{"compound": "NbSi3C4", "space_group": "P-4m2, tetragonal", "method": "PBE", "mean density of states in a window of roughly ±0.2 eV centred on E_F [states/eV per atom]": 0.351}
{"compound": "Ni4SiGe3", "space_group": "Pm, monoclinic", "system": "+3% biaxial strain in the (100) plane, other dimensions held", "method": "PBEsol", "mean density of states in a window of roughly ±0.2 eV centred on E_F [states/eV per atom]": 0.327, "average in-plane normal stress (+ tensile, − compressive) [GPa]": 8.676}
{"compound": "NaGaS2", "space_group": "P-6m2, hexagonal", "method": "PBE+rVV10L", "mean density of states in a window of roughly ±0.2 eV centred on E_F [states/eV per atom]": 0.606}
{"compound": "W2Ti2Si3Ge", "space_group": "Pmm2, orthorhombic", "system": "+2% biaxial strain in the (010) plane, other dimensions held", "method": "PBEsol", "mean density of states in a window of roughly ±0.2 eV centred on E_F [states/eV per atom]": 0.443, "energy relative to the unstrained structure [meV atom⁻¹]": 12.87, "average in-plane normal stress (+ tensile, − compressive) [GPa]": 6.851}
{"compound": "NbAg", "space_group": "P4/mmm", "system": "on the lattice of NbRu", "method": "PBEsol", "mean density of states in a window of roughly ±0.2 eV centred on E_F [states/eV per atom]": 1.043, "elastic stiffness c11 [GPa]": 207.3, "elastic stiffness c12 [GPa]": 247.7, "elastic stiffness c13 [GPa]": 320.4, "elastic stiffness c33 [GPa]": 246.3, "elastic stiffness c44 [GPa]": 134.7}
{"compound": "Cr3Fe3Sn2", "space_group": "Amm2", "method": "r2SCAN+rVV10", "remark": "doubtful", "mean density of states in a window of roughly ±0.2 eV centred on E_F [states/eV per atom]": 0.574, "spin polarisation in the vicinity of the Fermi level [%]": 13.76, "highest spin moment of any atom [μ_B]": 2.549}
{"compound": "PdPtGe", "space_group": "Amm2, orthorhombic", "system": "+1.8% shear strain between [010] and [001]", "method": "PBE", "mean density of states in a window of roughly ±0.2 eV centred on E_F [states/eV per atom]": 0.238}
{"compound": "W2Ta", "space_group": "Fmmm, orthorhombic", "system": "on the lattice of W2Mo", "method": "MS2", "mean density of states in a window of roughly ±0.2 eV centred on E_F [states/eV per atom]": 0.428, "mean carrier speed at the Fermi energy [10⁵ m/s]": 8.065}